First-principles data

crystal, system, method, remark, ¹⁷O a_iso [MHz], principal ¹⁷O HFCC (smallest in magnitude) [MHz], principal ¹⁷O hyperfine coupling constant of intermediate magnitude [MHz], principal value of A(¹⁷O) with the largest magnitude [MHz]
underdense amorphous InGaZnO4 of density 5.53 g/cm³, "O atom (neighbours Zn at 1.88 Å (which has 2 O), Zn at 1.90 Å (4 O), In at 2.14 Å (5 O); 3.37 Å from the defect) at an O vacancy holding one H (charge 0; as H on metal; the missing O was bonded to 2 In, 1 Ga and 1 Zn; nearest metals Zn at 1.6 Å, In at 2.1 Å, In at 2.7 Å, Ga at 3.2 Å and Zn at 3.5 Å)", DFT (r2SCAN), not checked against measurements; a learned potential made the glass; this form is never the stable one in HSE06, -35.8, -25.7, -26.2, -55.5